Relaxed structures from a DFT study of SiH3SiH2SiH2 adsorbed on Si-terminated tetragonal MoSi2(112) precovered with 3.6 (Cp) per nm²

They can include metastable forms and reference structures, such as a clean host or a free molecule. Learned potentials proposed many of the starting structures, and made any amorphous part.

A slab (C30H37Mo32Si83), relaxed in rev-vdW-DF2 with the first 64 atoms held:
182
Lattice="12.8556 0 0 -0.0108 12.8556 0 0 0 27.5" pbc="T T F"
Si 0.033 0.033 6
Si 6.461 0.033 6
Si 3.244 3.247 6
Si 9.672 3.247 6
Si 0.028 6.461 6
Si 6.456 6.461 6
Si 3.239 9.675 6
Si 9.667 9.675 6
Si 4.03 0.817 6.673
Si 10.458 0.817 6.673
Si 0.814 4.031 6.673
Si 7.242 4.031 6.673
Si 4.025 7.245 6.673
Si 10.453 7.245 6.673
Si 0.808 10.459 6.673
Si 7.236 10.459 6.673
Mo 1.63 1.631 7.321
Mo 8.058 1.631 7.321
Mo 4.841 4.845 7.321
Mo 11.269 4.845 7.321
Mo 1.624 8.059 7.321
Mo 8.052 8.059 7.321
Mo 4.836 11.273 7.321
Mo 11.263 11.273 7.321
Si 5.657 2.445 7.968
Si 12.085 2.445 7.968
Si 2.44 5.659 7.968
Si 8.868 5.659 7.968
Si 5.652 8.873 7.968
Si 12.079 8.873 7.968
Si 2.435 12.087 7.968
Si 8.863 12.087 7.968
Si 0.015 0.015 8.641
Si 6.443 0.015 8.641
Si 3.226 3.229 8.641
Si 9.654 3.229 8.641
Si 0.01 6.443 8.641
Si 6.438 6.443 8.641
Si 3.221 9.657 8.641
Si 9.649 9.657 8.641
Mo 4.042 0.829 9.289
Mo 10.47 0.829 9.289
Mo 0.826 4.043 9.289
Mo 7.253 4.043 9.289
Mo 4.037 7.257 9.289
Mo 10.465 7.257 9.289
Mo 0.82 10.471 9.289
Mo 7.248 10.471 9.289
Si 1.642 1.643 9.937
Si 8.069 1.643 9.937
Si 4.853 4.857 9.937
Si 11.281 4.857 9.937
Si 1.636 8.071 9.937
Si 8.064 8.071 9.937
Si 4.847 11.285 9.937
Si 11.275 11.285 9.937
Si 5.639 2.427 10.609
Si 12.066 2.427 10.609
Si 2.422 5.641 10.609
Si 8.85 5.641 10.609
Si 5.633 8.855 10.609
Si 12.061 8.855 10.609
Si 2.417 12.069 10.609
Si 8.845 12.069 10.609
Mo 3.23 3.229 11.247
Mo 0.01 6.442 11.24
Mo 3.218 9.654 11.242
Mo 0.011 0.023 11.26
Mo 6.443 0.013 11.265
Mo 9.657 3.228 11.262
Mo 6.432 6.443 11.252
Mo 9.648 9.654 11.256
Si 0.805 4.028 11.845
Si 4.028 0.814 11.866
Si 10.461 0.806 11.876
Si 7.232 4.033 11.864
Si 4.021 7.233 11.867
Si 10.447 7.241 11.862
Si 0.802 10.452 11.864
Si 7.23 10.456 11.873
Si 1.646 1.623 12.745
Si 8.051 1.632 12.746
Si 11.264 4.862 12.747
Si 1.632 8.065 12.743
Si 4.845 4.855 12.773
Si 8.054 8.067 12.768
Si 4.843 11.275 12.761
Si 11.266 11.285 12.781
Mo 5.635 2.416 13.134
Mo 2.401 5.62 13.137
Mo 8.835 5.634 13.136
Mo 5.612 8.841 13.126
Mo 12.056 8.847 13.128
Mo 2.411 12.054 13.124
Mo 8.834 12.061 13.147
Mo 12.054 2.415 13.167
Si 3.28 3.217 13.848
Si 0.027 6.486 13.838
Si 3.221 9.711 13.821
Si 9.69 9.676 13.846
Si 0.034 0.044 13.857
Si 6.476 0.023 13.873
Si 9.644 3.279 13.853
Si 6.444 6.49 13.858
Si 0.81 3.973 14.298
Si 4.056 0.73 14.453
Si 10.272 0.918 14.488
Si 7.136 4.056 14.463
Si 10.469 7.183 14.45
Si 3.849 7.36 14.453
Si 7.237 10.346 14.474
Si 0.729 10.474 14.469
H 4.73 4.664 16.212
H 1.378 7.32 16.18
H 1.633 1.25 16.254
H 11.181 4.789 16.268
H 7.612 8.868 16.303
C 3.834 0.674 16.387
C 10.418 0.871 16.42
C 6.925 4.114 16.42
C 10.414 6.944 16.375
H 0.606 9.124 16.448
C 7.237 9.908 16.387
C 0.764 10.215 16.404
H 9.337 6.743 16.484
H 5.014 9.445 16.506
H 3.717 12.445 16.537
H 10.747 12.683 16.54
C 5.712 4.944 16.584
Si 2.781 6.949 16.561
C 2.614 1.472 16.672
H 6.836 3.046 16.659
H 2.75 5.453 16.685
C 11.277 5.78 16.71
H 11.474 10.851 16.748
H 12.406 1.917 16.811
H 8.203 0.58 16.859
C 5.854 9.998 16.924
H 2.981 10.324 16.908
C 12.517 10.988 17.021
C 9.114 1.125 17.093
C 11.351 1.831 17.063
C 7.984 4.866 17.114
C 1.974 10.688 17.113
C 4.889 1.315 17.199
H 9.01 4.526 17.206
C 10.906 8.029 17.245
H 9.1 10.957 17.178
H 5.915 0.951 17.253
C 6.058 6.09 17.254
H 10.456 9.017 17.298
C 8.031 10.781 17.28
C 2.945 2.487 17.525
H 5.41 6.933 17.487
C 7.457 6.033 17.599
C 12.182 6.172 17.655
C 4.352 2.379 17.863
H 2.268 3.254 17.901
C 9.287 2.094 18.031
C 10.673 2.537 18.009
C 11.947 7.563 17.994
C 5.847 10.86 17.978
C 1.614 11.635 18.025
C 0.178 11.829 17.963
H 0.105 5.543 18.091
H 7.989 6.803 18.158
C 7.198 11.346 18.2
H 4.883 3.058 18.529
H 11.088 3.317 18.648
H 4.979 11.148 18.571
H 12.473 12.54 18.57
H 8.517 2.494 18.692
H 12.512 8.136 18.728
H 2.284 12.184 18.686
Si 3.084 7.713 18.798
H 4.33 8.515 18.997
H 7.487 12.061 18.97
H 1.922 8.561 19.205
H 1.98 4.936 19.886
H 4.399 5.031 19.936
Si 3.153 5.818 20.181
H 3.099 6.19 21.628

A slab (C30H37Mo32Si83), relaxed in rev-vdW-DF2 with the first 64 atoms held:
182
Lattice="12.8556 0 0 -0.0108 12.8556 0 0 0 27.5" pbc="T T F"
Si 0.033 0.033 6
Si 6.461 0.033 6
Si 3.244 3.247 6
Si 9.672 3.247 6
Si 0.028 6.461 6
Si 6.456 6.461 6
Si 3.239 9.675 6
Si 9.667 9.675 6
Si 4.03 0.817 6.673
Si 10.458 0.817 6.673
Si 0.814 4.031 6.673
Si 7.242 4.031 6.673
Si 4.025 7.245 6.673
Si 10.453 7.245 6.673
Si 0.808 10.459 6.673
Si 7.236 10.459 6.673
Mo 1.63 1.631 7.321
Mo 8.058 1.631 7.321
Mo 4.841 4.845 7.321
Mo 11.269 4.845 7.321
Mo 1.624 8.059 7.321
Mo 8.052 8.059 7.321
Mo 4.836 11.273 7.321
Mo 11.263 11.273 7.321
Si 5.657 2.445 7.968
Si 12.085 2.445 7.968
Si 2.44 5.659 7.968
Si 8.868 5.659 7.968
Si 5.652 8.873 7.968
Si 12.079 8.873 7.968
Si 2.435 12.087 7.968
Si 8.863 12.087 7.968
Si 0.015 0.015 8.641
Si 6.443 0.015 8.641
Si 3.226 3.229 8.641
Si 9.654 3.229 8.641
Si 0.01 6.443 8.641
Si 6.438 6.443 8.641
Si 3.221 9.657 8.641
Si 9.649 9.657 8.641
Mo 4.042 0.829 9.289
Mo 10.47 0.829 9.289
Mo 0.826 4.043 9.289
Mo 7.253 4.043 9.289
Mo 4.037 7.257 9.289
Mo 10.465 7.257 9.289
Mo 0.82 10.471 9.289
Mo 7.248 10.471 9.289
Si 1.642 1.643 9.937
Si 8.069 1.643 9.937
Si 4.853 4.857 9.937
Si 11.281 4.857 9.937
Si 1.636 8.071 9.937
Si 8.064 8.071 9.937
Si 4.847 11.285 9.937
Si 11.275 11.285 9.937
Si 5.639 2.427 10.609
Si 12.066 2.427 10.609
Si 2.422 5.641 10.609
Si 8.85 5.641 10.609
Si 5.633 8.855 10.609
Si 12.061 8.855 10.609
Si 2.417 12.069 10.609
Si 8.845 12.069 10.609
Mo 6.443 0.014 11.246
Mo 3.227 3.23 11.245
Mo 9.647 3.231 11.232
Mo 0.018 0.011 11.258
Mo 0.011 6.443 11.256
Mo 6.437 6.437 11.256
Mo 3.219 9.662 11.258
Mo 9.647 9.659 11.265
Si 4.022 0.812 11.841
Si 10.451 0.814 11.882
Si 0.808 4.028 11.866
Si 7.241 4.022 11.867
Si 4.016 7.242 11.867
Si 10.449 7.243 11.872
Si 0.811 10.452 11.872
Si 7.238 10.451 11.866
Si 8.056 1.643 12.75
Si 4.845 11.265 12.741
Si 1.621 1.646 12.753
Si 4.839 4.85 12.751
Si 11.277 4.856 12.75
Si 1.627 8.069 12.783
Si 8.058 8.06 12.764
Si 11.258 11.272 12.751
Mo 5.616 2.409 13.146
Mo 12.048 2.425 13.119
Mo 2.415 5.634 13.13
Mo 8.843 5.629 13.134
Mo 5.63 8.835 13.128
Mo 12.053 8.852 13.135
Mo 8.83 12.06 13.146
Mo 2.404 12.054 13.168
Si 6.476 0.031 13.841
Si 3.222 3.281 13.846
Si 9.679 3.285 13.807
Si 0.044 6.472 13.846
Si 6.463 6.467 13.843
Si 12.848 0.077 13.852
Si 3.242 9.669 13.854
Si 9.666 9.687 13.872
Si 3.987 0.793 14.291
Si 10.225 0.92 14.499
Si 0.77 4.011 14.466
Si 7.137 4.046 14.477
Si 4.026 7.186 14.471
Si 10.441 7.209 14.467
Si 0.645 10.542 14.478
Si 7.13 10.463 14.454
H 7.739 2.592 16.208
H 1.362 1.59 16.294
C 7.237 3.571 16.372
C 0.734 3.791 16.405
H 3.792 5.84 16.433
H 10.496 5.866 16.441
C 4.048 6.915 16.398
C 10.462 6.971 16.407
H 4.774 10.338 16.381
C 0.708 10.519 16.417
C 7.027 10.572 16.416
H 10.428 3.224 16.506
H 5.102 2.804 16.611
H 12.506 3.673 16.575
H 8.225 7.327 16.64
H 0.709 9.433 16.611
C 5.619 10.978 16.62
Si 10.554 1.735 16.726
C 1.539 2.578 16.718
H 7.316 9.558 16.725
H 1.988 7.807 16.772
H 11.348 10.9 16.825
H 2.904 10.993 16.788
H 12.017 1.539 16.935
H 6.251 6.723 16.918
C 7.818 11.715 16.902
H 8.907 11.746 16.913
C 5.914 3.392 17.033
H 12.612 7.387 17.014
C 9.229 7.582 16.97
C 1.869 11.22 17.023
C 12.379 11.184 17.033
C 5.306 7.225 17.115
C 3.036 7.781 17.057
C 5.596 12.26 17.093
C 1.339 4.849 17.238
H 9.015 4.763 17.153
C 11.559 7.611 17.166
C 7.991 4.443 17.307
H 0.968 5.866 17.299
C 6.959 12.719 17.263
H 4.704 12.85 17.309
H 7.238 0.854 17.621
C 2.513 2.922 17.612
C 2.382 4.328 17.941
C 9.587 8.49 17.923
C 12.82 12.122 17.917
C 1.416 12.156 17.901
H 3.266 2.25 18.025
C 3.645 8.506 18.038
C 5.053 8.152 18.08
C 11.032 8.493 18.058
C 5.917 4.08 18.207
C 7.202 4.737 18.374
H 8.909 9.123 18.497
H 2.027 12.829 18.502
H 3.009 4.879 18.641
H 12.199 12.74 18.561
H 11.592 9.121 18.749
H 3.164 9.244 18.681
H 5.779 8.576 18.775
Si 9.748 1.513 18.929
H 5.095 4.145 18.918
H 8.332 1.929 19.144
H 7.479 5.369 19.219
H 11.1 4.356 19.289
H 9.931 0.129 19.473
H 12.612 2.544 19.849
Si 11.204 3.033 19.979
H 10.891 3.224 21.428

A slab (C30H37Mo32Si83), relaxed in rev-vdW-DF2 with the first 64 atoms held:
182
Lattice="12.8556 0 0 -0.0108 12.8556 0 0 0 27.5" pbc="T T F"
Si 0.033 0.033 6
Si 6.461 0.033 6
Si 3.244 3.247 6
Si 9.672 3.247 6
Si 0.028 6.461 6
Si 6.456 6.461 6
Si 3.239 9.675 6
Si 9.667 9.675 6
Si 4.03 0.817 6.673
Si 10.458 0.817 6.673
Si 0.814 4.031 6.673
Si 7.242 4.031 6.673
Si 4.025 7.245 6.673
Si 10.453 7.245 6.673
Si 0.808 10.459 6.673
Si 7.236 10.459 6.673
Mo 1.63 1.631 7.321
Mo 8.058 1.631 7.321
Mo 4.841 4.845 7.321
Mo 11.269 4.845 7.321
Mo 1.624 8.059 7.321
Mo 8.052 8.059 7.321
Mo 4.836 11.273 7.321
Mo 11.263 11.273 7.321
Si 5.657 2.445 7.968
Si 12.085 2.445 7.968
Si 2.44 5.659 7.968
Si 8.868 5.659 7.968
Si 5.652 8.873 7.968
Si 12.079 8.873 7.968
Si 2.435 12.087 7.968
Si 8.863 12.087 7.968
Si 0.015 0.015 8.641
Si 6.443 0.015 8.641
Si 3.226 3.229 8.641
Si 9.654 3.229 8.641
Si 0.01 6.443 8.641
Si 6.438 6.443 8.641
Si 3.221 9.657 8.641
Si 9.649 9.657 8.641
Mo 4.042 0.829 9.289
Mo 10.47 0.829 9.289
Mo 0.826 4.043 9.289
Mo 7.253 4.043 9.289
Mo 4.037 7.257 9.289
Mo 10.465 7.257 9.289
Mo 0.82 10.471 9.289
Mo 7.248 10.471 9.289
Si 1.642 1.643 9.937
Si 8.069 1.643 9.937
Si 4.853 4.857 9.937
Si 11.281 4.857 9.937
Si 1.636 8.071 9.937
Si 8.064 8.071 9.937
Si 4.847 11.285 9.937
Si 11.275 11.285 9.937
Si 5.639 2.427 10.609
Si 12.066 2.427 10.609
Si 2.422 5.641 10.609
Si 8.85 5.641 10.609
Si 5.633 8.855 10.609
Si 12.061 8.855 10.609
Si 2.417 12.069 10.609
Si 8.845 12.069 10.609
Mo 6.443 0.014 11.245
Mo 3.228 3.23 11.245
Mo 9.647 3.231 11.233
Mo 0.018 0.011 11.258
Mo 0.011 6.443 11.256
Mo 6.437 6.437 11.257
Mo 3.22 9.662 11.258
Mo 9.647 9.659 11.265
Si 4.023 0.812 11.841
Si 10.451 0.814 11.882
Si 0.808 4.028 11.866
Si 7.241 4.022 11.867
Si 4.016 7.242 11.866
Si 10.449 7.243 11.871
Si 0.812 10.451 11.872
Si 7.238 10.45 11.866
Si 8.057 1.642 12.749
Si 4.844 11.265 12.741
Si 1.622 1.646 12.753
Si 4.84 4.85 12.75
Si 11.277 4.856 12.751
Si 1.628 8.07 12.785
Si 8.057 8.06 12.764
Si 11.258 11.272 12.75
Mo 5.616 2.409 13.146
Mo 12.048 2.425 13.119
Mo 2.416 5.633 13.129
Mo 8.844 5.629 13.134
Mo 5.629 8.834 13.129
Mo 12.053 8.852 13.135
Mo 8.829 12.06 13.146
Mo 2.405 12.054 13.167
Si 6.476 0.031 13.84
Si 3.223 3.28 13.845
Si 9.68 3.284 13.807
Si 0.045 6.471 13.847
Si 6.464 6.466 13.845
Si 12.848 0.077 13.851
Si 3.242 9.669 13.855
Si 9.665 9.687 13.872
Si 3.987 0.793 14.291
Si 10.23 0.917 14.501
Si 0.773 4.008 14.467
Si 7.142 4.042 14.476
Si 4.031 7.181 14.469
Si 10.446 7.208 14.467
Si 0.643 10.544 14.477
Si 7.125 10.465 14.455
H 7.734 2.589 16.216
H 1.375 1.578 16.278
C 7.238 3.571 16.373
C 0.735 3.775 16.404
H 3.812 5.833 16.433
H 10.487 5.861 16.433
C 4.034 6.916 16.397
C 10.457 6.966 16.405
H 4.751 10.359 16.373
C 0.705 10.521 16.413
C 7.007 10.575 16.417
H 10.442 3.211 16.518
H 5.095 2.825 16.612
H 12.507 3.649 16.571
H 8.22 7.328 16.617
H 0.755 9.435 16.606
C 5.601 10.991 16.615
Si 10.561 1.721 16.732
C 1.546 2.564 16.709
H 1.938 7.745 16.697
H 7.287 9.559 16.729
H 11.328 10.801 16.81
H 2.875 11.092 16.797
C 7.806 11.711 16.907
H 8.895 11.734 16.922
H 12.022 1.515 16.952
C 5.91 3.414 17.029
H 6.227 6.806 16.974
H 12.602 7.369 17.04
C 9.221 7.575 16.963
C 2.978 7.757 17.015
C 12.344 11.126 17.028
C 1.83 11.268 17.031
H 9.023 4.758 17.144
C 5.262 7.277 17.141
C 5.588 12.273 17.091
C 11.549 7.592 17.184
H 4.71 0.014 17.306
C 7.995 4.452 17.297
C 1.329 4.829 17.25
H 0.948 5.841 17.322
C 6.952 12.721 17.266
H 7.238 0.854 17.626
C 2.513 2.905 17.612
C 9.57 8.466 17.934
C 12.738 12.072 17.926
C 1.331 12.172 17.917
H 3.267 2.235 18.024
C 2.371 4.307 17.954
C 3.535 8.517 18
C 4.952 8.209 18.085
C 11.014 8.461 18.085
C 5.912 4.124 18.191
C 7.201 4.772 18.354
H 1.918 0.011 18.528
H 8.888 9.093 18.51
H 3.015 9.249 18.617
H 12.085 12.651 18.575
H 2.989 4.855 18.664
H 5.645 8.669 18.79
H 11.57 9.076 18.792
Si 9.726 1.502 18.924
H 5.086 4.209 18.895
H 8.328 1.985 19.12
H 7.478 5.417 19.188
H 11.232 4.263 19.304
H 9.833 0.108 19.459
H 12.612 2.372 19.936
Si 11.233 2.945 20.011
H 10.881 3.173 21.445

A slab (C30H30Mo32Si80), relaxed in rev-vdW-DF2 with the first 64 atoms held:
172
Lattice="12.8556 0 0 -0.0108 12.8556 0 0 0 27.5" pbc="T T F"
Si 0.033 0.033 6
Si 6.461 0.033 6
Si 3.244 3.247 6
Si 9.672 3.247 6
Si 0.028 6.461 6
Si 6.456 6.461 6
Si 3.239 9.675 6
Si 9.667 9.675 6
Si 4.03 0.817 6.673
Si 10.458 0.817 6.673
Si 0.814 4.031 6.673
Si 7.242 4.031 6.673
Si 4.025 7.245 6.673
Si 10.453 7.245 6.673
Si 0.808 10.459 6.673
Si 7.236 10.459 6.673
Mo 1.63 1.631 7.321
Mo 8.058 1.631 7.321
Mo 4.841 4.845 7.321
Mo 11.269 4.845 7.321
Mo 1.624 8.059 7.321
Mo 8.052 8.059 7.321
Mo 4.836 11.273 7.321
Mo 11.263 11.273 7.321
Si 5.657 2.445 7.968
Si 12.085 2.445 7.968
Si 2.44 5.659 7.968
Si 8.868 5.659 7.968
Si 5.652 8.873 7.968
Si 12.079 8.873 7.968
Si 2.435 12.087 7.968
Si 8.863 12.087 7.968
Si 0.015 0.015 8.641
Si 6.443 0.015 8.641
Si 3.226 3.229 8.641
Si 9.654 3.229 8.641
Si 0.01 6.443 8.641
Si 6.438 6.443 8.641
Si 3.221 9.657 8.641
Si 9.649 9.657 8.641
Mo 4.042 0.829 9.289
Mo 10.47 0.829 9.289
Mo 0.826 4.043 9.289
Mo 7.253 4.043 9.289
Mo 4.037 7.257 9.289
Mo 10.465 7.257 9.289
Mo 0.82 10.471 9.289
Mo 7.248 10.471 9.289
Si 1.642 1.643 9.937
Si 8.069 1.643 9.937
Si 4.853 4.857 9.937
Si 11.281 4.857 9.937
Si 1.636 8.071 9.937
Si 8.064 8.071 9.937
Si 4.847 11.285 9.937
Si 11.275 11.285 9.937
Si 5.639 2.427 10.609
Si 12.066 2.427 10.609
Si 2.422 5.641 10.609
Si 8.85 5.641 10.609
Si 5.633 8.855 10.609
Si 12.061 8.855 10.609
Si 2.417 12.069 10.609
Si 8.845 12.069 10.609
Mo 3.226 3.239 11.25
Mo 0.019 6.439 11.249
Mo 6.439 6.446 11.237
Mo 3.223 9.655 11.235
Mo 0.012 0.023 11.261
Mo 6.442 0.013 11.264
Mo 9.657 3.228 11.265
Mo 9.65 9.651 11.254
Si 0.805 4.03 11.841
Si 4.021 7.24 11.835
Si 4.029 0.812 11.864
Si 10.455 0.809 11.868
Si 7.243 4.02 11.867
Si 10.445 7.241 11.867
Si 0.795 10.459 11.864
Si 7.231 10.458 11.865
Si 4.858 4.845 12.73
Si 1.622 8.076 12.736
Si 1.647 1.62 12.758
Si 8.054 1.625 12.778
Si 11.265 4.85 12.761
Si 8.063 8.067 12.751
Si 4.849 11.281 12.759
Si 11.266 11.281 12.785
Mo 5.627 2.419 13.135
Mo 8.834 5.633 13.139
Mo 5.613 8.834 13.143
Mo 12.057 8.842 13.133
Mo 2.413 12.056 13.118
Mo 8.835 12.053 13.131
Mo 12.049 2.411 13.179
Mo 2.404 5.617 13.189
Si 3.285 3.201 13.847
Si 0.038 6.467 13.839
Si 6.478 6.469 13.82
Si 3.246 9.705 13.808
Si 9.715 9.655 13.844
Si 0.052 0.003 13.86
Si 6.48 0.021 13.875
Si 9.63 3.255 13.866
Si 0.842 3.893 14.3
Si 4.01 7.219 14.29
Si 4.046 0.725 14.458
Si 10.384 0.789 14.474
Si 7.056 4.098 14.483
Si 10.53 7.077 14.473
Si 0.889 10.322 14.471
Si 7.336 10.284 14.456
H 1.568 1.243 16.202
H 4.518 4.609 16.198
H 10.815 4.606 16.219
H 7.198 8.772 16.294
C 10.313 0.646 16.417
C 3.77 0.687 16.387
C 6.762 4.257 16.432
C 10.554 6.873 16.437
H 0.451 9.049 16.421
C 7.287 9.872 16.37
C 0.96 10.027 16.404
H 10.283 12.403 16.531
H 8.067 0.987 16.579
C 2.534 1.47 16.65
C 5.473 4.985 16.557
C 11.197 5.546 16.616
H 3.647 12.457 16.558
H 6.752 3.203 16.746
H 9.48 6.947 16.666
H 5.091 10.401 16.689
H 3.071 9.248 16.76
C 9.062 1.289 16.902
C 2.303 9.973 17.03
H 9.479 10.036 16.96
C 6.122 10.535 17.013
H 12.077 11.388 16.974
H 12.451 1.111 17.057
C 7.74 5.138 17.097
C 4.801 1.348 17.219
C 11.393 1.341 17.159
H 8.789 4.891 17.223
C 5.703 6.182 17.18
C 11.443 7.805 17.151
C 8.452 10.343 17.154
C 0.251 11.089 17.159
H 5.833 1.012 17.281
C 12.371 5.718 17.296
H 11.248 8.867 17.274
H 4.953 6.944 17.4
C 2.832 2.485 17.514
H 0.232 4.932 17.537
C 7.109 6.279 17.512
C 12.52 7.115 17.637
C 9.392 2.252 17.809
C 4.233 2.4 17.877
H 2.136 3.241 17.88
C 10.836 2.29 17.962
H 7.572 7.121 18.029
C 2.369 10.912 18.018
C 6.576 11.324 18.029
C 8.02 11.205 18.117
C 1.1 11.616 18.088
H 0.501 7.539 18.192
H 8.694 2.889 18.351
H 11.373 2.979 18.613
H 4.743 3.088 18.55
H 3.224 11.105 18.666
H 5.964 11.951 18.676
H 8.647 11.741 18.829
H 0.876 12.429 18.777
